Relaxed structures from a DFT study of the reaction Si3H8* → SiH3SiH2SiH2* + H* on Si-terminated NbSi2(10-12) precovered with 7.8 CH3 per nm²

They can include metastable forms and reference structures, such as a clean host or a free molecule. Learned potentials proposed many of the starting structures, and made any amorphous part.

A slab (C12H36Nb27Si60), relaxed in rev-vdW-DF2 with the first 45 atoms held:
135
Lattice="14.3393 0 0 -4.658 10.7008 0 0 0 27.5" pbc="T T F"
Si 10.837 1.617 6
Si 6.56 2.243 6.037
Si -0.275 5.184 6
Si 9.787 5.81 6.037
Si 2.952 8.751 6
Si -1.325 9.377 6.037
Si 13.782 0.504 6.487
Si 2.67 4.071 6.487
Si 5.897 7.638 6.487
Nb 8.364 0.541 6.881
Si 4.105 1.081 6.863
Nb 11.592 4.108 6.881
Si 7.332 4.648 6.863
Nb 0.479 7.674 6.881
Si 10.559 8.215 6.863
Nb 0.284 2.986 7.313
Nb 3.511 6.553 7.313
Nb 6.738 10.12 7.313
Nb 1.702 0.082 7.744
Nb 4.929 3.648 7.744
Nb 8.156 7.215 7.744
Si 9.119 3.031 7.763
Si -1.993 6.598 7.763
Si 1.234 10.165 7.763
Si 12.238 1.901 8.138
Si 1.126 5.468 8.138
Si 4.353 9.035 8.138
Si 6.803 2.023 8.588
Si 2.526 2.649 8.626
Si 10.03 5.59 8.588
Si 5.753 6.216 8.626
Si -1.082 9.157 8.588
Si 8.981 9.783 8.626
Si 9.748 0.911 9.076
Si -1.364 4.478 9.076
Si 1.863 8.045 9.076
Nb 4.331 0.947 9.47
Si 0.071 1.487 9.451
Nb 7.558 4.514 9.47
Si 3.298 5.054 9.451
Nb 10.785 8.081 9.47
Si 6.525 8.621 9.451
Nb 10.589 3.393 9.901
Nb -0.523 6.96 9.901
Nb 2.704 10.526 9.901
Nb 12.002 0.481 10.284
Si 5.062 3.443 10.327
Si 8.323 7.016 10.317
Nb 4.13 7.645 10.284
Si -2.796 10.588 10.328
Nb 0.91 4.07 10.406
Si 8.204 2.291 10.693
Si 11.413 5.858 10.685
Si 0.332 9.41 10.71
Si 1.745 6.671 11.098
Si 4.946 10.213 11.143
Si 5.965 6.015 11.213
Si 12.844 3.034 11.282
Si 9.184 9.559 11.285
Si 2.667 2.471 11.442
Si 5.672 1.359 11.804
Si 8.918 4.911 11.752
Si -2.188 8.483 11.786
Nb 0.264 1.262 12.002
Nb 3.57 5.024 11.954
Si -0.782 5.435 12.037
Nb 6.73 8.533 11.969
Si 10.397 1.889 12.122
Si 2.543 9.003 12.115
Nb 3.356 0.167 12.408
Nb 6.571 3.8 12.381
Nb 9.816 7.316 12.417
Nb 7.968 0.811 12.811
Nb 11.152 4.418 12.838
Si 4.438 7.6 12.848
Nb 0.173 7.879 12.835
Si 12.056 0.284 12.913
Si 1.286 4.984 13.219
Si 7.392 6.334 13.177
Si 4.23 2.866 13.308
Si -3.584 9.942 13.447
Si 8.863 3.129 13.545
Si -2.191 6.698 13.533
Si 1.032 10.261 13.539
Si 5.25 9.959 13.776
Si 2.451 6.984 13.965
H -1.464 3.911 14.128
Si 13.587 1.533 14.349
H 11.478 2.721 14.425
H 9.45 7.693 14.431
H 3.288 0.476 14.57
H 6.365 4.314 14.582
C 9.739 8.778 14.634
C 12.485 3.055 14.726
C 6.548 5.428 14.662
H 5.559 5.877 14.827
H 8.76 9.239 14.831
C -2.243 10.514 14.805
H 7.639 0.794 14.924
H 0.982 3.149 14.88
H 10.447 4.771 14.932
C 0.997 4.248 14.97
H -0.3 7.962 14.959
C 6.669 0.201 15.061
C 9.587 4.049 15.075
C -1.204 7.275 15.075
C 4.014 2.816 15.22
H 1.78 0.472 15.414
H -1.828 9.72 15.434
H 3.032 2.44 15.533
H 0.077 4.579 15.466
H 8.81 4.688 15.508
H 4.121 3.846 15.595
H 1.852 4.521 15.6
H 7.146 5.533 15.58
H -0.827 6.39 15.606
H 10.301 8.681 15.576
C 5.591 9.635 15.639
H 6.057 0.861 15.688
H 4.785 2.204 15.707
H 2.32 10.029 15.655
H 9.923 3.324 15.829
H 12.445 3.385 15.775
H -1.856 7.839 15.755
H 6.373 8.873 15.784
C 2.766 6.941 15.854
H 3.531 6.201 16.137
H 5.924 10.577 16.105
C 13.69 0.888 16.157
H 3.123 7.928 16.183
H 4.681 9.308 16.164
H 9.564 10.651 16.336
H 1.84 6.715 16.404
H 12.674 0.792 16.571
H -0.142 1.681 16.735
